Calculated properties

Formula  Symmetry  Method  Mean atomic volume [Å3/atom]
HfNbN$_2$  Pmmn  PET-OMAD-S (machine-learned potential)  10.9